Computed values

Within r²SCAN on r²SCAN+rVV10 geometries, an O atom (bonded to C and Si, and to Si of the surface; O-C 1.44 Å, O-Si 1.92 Å, O-surface Si 1.75 Å) of intact adsorbed Si(nPr)(OMe)3 on dried a-SiO2 slab with a free OH coverage of 1.4 nm⁻² and strained Si exposed at the surface (surface coverage 0.69 nm⁻²) (remark: one small patch, and a learned potential made the glass; the surface is metastable, as it has a lower form) is found to have a net Bader charge of the oxygen atom in the ground state of -1.42 e, a Bader charge on core-ionised O, counting the hole's positive charge of -0.82 e and a change in adsorbate Bader electron population from the ground state to the core-hole state (overestimates electron transfer) of 0.14.